Simulation summary

Mo substituting for Ti in Ti2ZrHfN4 (space group P4/mmm) (1 in 8) was studied in SCAN+rVV10, where its density of states within about 0.4 eV of the Fermi level equals 0.439 states/eV per atom. Rh2RuYC (space group P4/mmm) was studied in MS-PBEl (remark: doubtful: the average over energy may be far from the value at the Fermi level itself, and can even change the other way), where its density of states within about 0.4 eV of the Fermi level equals 0.527 states/eV per atom. ZnPt4Mg3 (space group Fmmm) was studied in DFT (PBEsol), where its density of states within about 0.4 eV of the Fermi level equals 0.227 states/eV per atom. a Ga4BP4Sb(11-20) slab (space group R3m) (3.8 Å film) was studied in DFT (PBEsol), where its ionization energy equals 5.32 eV. Within DFT (LDA), the neutral Sn vacancy (site 1 of 2) in Sn3HfO8 (space group Immm) (24-atom cell) is found to have a computed widest gap near the Fermi level of 1.747 eV and a computed gap between filled and empty levels of 0.000 eV. Within DFT (r2SCAN), Sn substituting for Al in Al2InSc3N6 (space group Pmmm) (1 in 8) is found to have a lattice constant a of 3.105 Å, a lattice constant b of 4.445 Å, a lattice constant c of 9.405 Å, a mean distance from the doped site to its 6 nearest neighbours of 2.232 Å and a change in volume per atom of 1.584 %. a GeSi3C3Sn(0 1 0) slab (space group Amm2) (6.9 Å film) was studied in DFT (PBEsol), where its surface energy equals 1.46 J/m2. Within hybrid DFT (HSE06), a Ru3MoV2(1 1 0) slab (space group P4/mmm) (8.2 Å film) is found to have a work function of 4.68 eV.